Simulation summary

## tetragonal TaAlBa2O6 (P4/mmm)
revPBE results
reciprocal of the direction-averaged inverse hole effective mass: 1.447 mₑ

## orthorhombic Ti2HfSi3 (Cmmm)
DFT-PBEsol results
V/N: 15 Å³/atom

## monoclinic MnMgSeTe (Pm), uniaxial strain ∥ [001]: +2%, transverse dimensions constant
DFT-PBE results
calculated band gap Eg: 0.0 eV

## orthorhombic CdPb3SeTe3 (Pmmm), uniaxial strain ∥ [010]: -1.2%
PET-OMat-S (machine-learned potential) results
strain-induced change in total energy: 1.264 meV atom⁻¹
uniaxial stress (tension positive): -1.084 GPa